Computed values

We ran PBEsol ΔSCF on r²SCAN+rVV10 geometries on an O atom (bonded to H and C, and to Zn of the surface; donating an H bond to S) of intact adsorbed MeOH on bare zinc-blende ZnS(110) (adsorbate coverage of 0.82 per nm²) (remark: its lab check passed, but had no case like this) and found that its O 1s binding energy (referenced to the vacuum level of the adsorbate-free surface, calibrated to one measured line) is 538.82 eV.
We ran r²SCAN on r²SCAN+rVV10 geometries on a surface O atom (bonded to Si, and to Sb of the adsorbate; 0.3 Å below the adsorbate-free surface's top heavy atom) beside the adsorbed product of the step O-Sb(OEt)2* + H → O-Sb(OEt)* + EtOH (earlier: Sb(OEt)3 binds at O-H and loses OEt as EtOH) on α-cristobalite SiO2(101) with 4.9 single silanols per nm² (coverage 0.61 per nm²) (remark: the product may have lower forms; less sure, as electrons probably drifted into a level that the hole pulls down) and found that its net Bader charge of the core-ionized oxygen atom, core-hole charge included is -0.86 e.
When the Mn<sub>Ga</sub>-V<sub>N</sub> associate in GaN (charge +3, spin 2, about Cs symmetry, nucleus: Ga with 4 N at 1.92 to 1.99 Å, 3.13 Å from the atom with the most spin, mean of 2 alike) is calculated with DD-PBE0 on HSE06 geometries (remark: the sign means little, as η is near 1), the ⁶⁹Ga quadrupole coupling constant is 15.6 MHz.
We ran RPBE on rescaled rev-vdW-DF2 geometries on substitutional Pd replacing one Si atom at a depth of 2.7 Å beneath the Si-terminated hexagonal MoSi<sub>2</sub>(10-11) surface (remark: the same calculation in rev-vdW-DF2 missed its lab check on pure metals) and found that its substitutional formation energy E<sub>form</sub> (Pd supplied by solid palladium, Si removed to solid silicon) is 1.05 eV and its segregation energy ΔE<sub>seg</sub> referenced to a like site 4.5 Å beneath the surface (negative values favour this site) is -0.34 eV.
When the reaction SiH3* → SiH2* + H* (further dissociation; following SiH3(NiPr2) → SiH3* + NiPr2*; the grafted Si is bonded to no atom of the surface) on unpassivated TiN(100) surface (surface supercell of 1.16 nm²) is calculated with rev-vdW-DF2//r²SCAN+rVV10 (remark: not checked against measurements), the reaction energy (negative = exothermic) is 0.46 eV.
When a bilayer of GaSe-type GaInS2 (S-Ga-In-S from the bottom) on GaSe-type GaInS2 (S-In-Ga-S from the bottom) sliding from AbbA BccB to AbbA CaaC stacking (stacking sequence read from the bottom up, capital letters denote anions) is calculated with DFT-LDA (remark: not checked against measurements; the LDA lacks long-range dispersion), the binding energy per area between adjacent layers is 9.17 meV/Å^2.
We ran r2SCAN meta-GGA on the N<sub>O</sub>-Ti<sub>Mg</sub> associate in MgO (charge +1, atom: O with 1 Ti at 2.04 Å and 5 Mg at 2.12 to 2.20 Å, 2.0 Å from the defect) and found that its O Bader charge q (ground state) is -1.56 e and its O Bader charge variation ΔQ with respect to the perfect lattice is 0.11 e.
When the Nb<sub>Hf</sub>-F<sub>i</sub> associate in monoclinic HfO<sub>2</sub> (space group P2<sub>1</sub>/c, #14) (charge -1, spin 1/2, about C1 symmetry, nucleus: F with 2 Hf at 2.14 to 2.25 Å, 4 O at 2.26 to 2.46 Å and 1 Nb at 2.50 Å, part of the defect, 2.5 Å from the atom with the most spin) is calculated with HSE06 hybrid DFT, the Voronoi atomic spin population ρ is 0.011 electrons.